## bond scission CH$_{3}$CH(CH$_{3}$)OH* → CH$_{3}$C(CH$_{3}$)OH* + H* on Mo(110) bearing 1.1 coadsorbed toluene per nm², 1.75 nm² of surface per periodic cell
rev-vdW-DF2 results
remark: this method missed its lab check on clean surfaces' barriers; the clean surface's cell may differ in width
transition-state energy relative to that on the clean surface, both referenced to the gas phase: 0.10 eV

## the reaction N2O* → NO* + N* on Ru(0001) precovered with 1.3 hfac per nm², 1.59 nm² cell, hfac: hexafluoroacetylacetonate
RPBE//rev-vdW-DF2 results
remark: the clean surface's cell may differ in width
transition-state energy relative to that on the clean surface, both referenced to the gas phase: 0.12 eV

## Ni(CH$_{2}$CHCH$_{2}$)$_{2}$* → Ni(CH$_{2}$CHCH$_{2}$)(CH$_{2}$CHCH)* + H* over Ni-terminated δ-Ni$_{2}$Si(100) (axes b < a < c) in the presence of 13.4 Si per nm², 1.05 nm² of surface per periodic cell
rev-vdW-DF2 results
remark: this method missed its lab check on clean surfaces' barriers; the surface itself rearranges; it binds differently on the clean surface
transition-state energy relative to that on the clean surface, both referenced to the gas phase: 0.65 eV

## the reaction Ir(hfac)(CO)2* → Ir(CO)2* + hfac* on Ir(211) precovered with 7.7 O per nm², 1.82 nm² cell, hfac: hexafluoroacetylacetonate
RPBE//rev-vdW-DF2 results
remark: it binds differently on the clean surface
transition-state energy relative to that on the clean surface, both referenced to the gas phase: 3.73 eV